First-principles data

r²SCAN+rVV10 gives an unsupported (001) nanosheet comprising 6 cationic layers of m-Hf0.5Zr0.5O2 (P21/c) (Hf and Zr in alternate planes, 2×1 cell, bare, doped with 2 Dy for Hf and 1 O vacancy per 53 Å² cell, dopants in the second cation layer at the face with the lower vacuum level before doping) (remark: not checked against measurements) a solution energy per Dy, taking up bixbyite Dy2O3 and giving off monoclinic HfO2 of 0.480 eV per Dy and a vacuum-level step of the doped film minus that of the undoped film (each as the originally higher-level face minus the other) of -0.61 eV.

PBEsol on r²SCAN+rVV10 geometries predicts that an unsupported 6-cation-layer slab model of the rutile (P42/mnm) TiO2 (110) surface (2×1 cell, bare, doped with 2 Dy for Ti and 1 O vacancy per 38 Å² cell, dopants in the second cation layer) (remark: not checked against measurements) has a solution energy (taking up bixbyite Dy2O3 and giving off rutile TiO2) of 0.432 eV per Dy and a change in E_vac(dopant side) − E_vac(far side) due to doping of 0.31 eV.